Simulation summary

HoPtSi (No. 62) by r²SCAN → bulk resistivity at room temperature 32.0 micro-ohm cm
SnNbS$_{2}$ (No. 194) by r²SCAN → bulk resistivity at room temperature 34.0 micro-ohm cm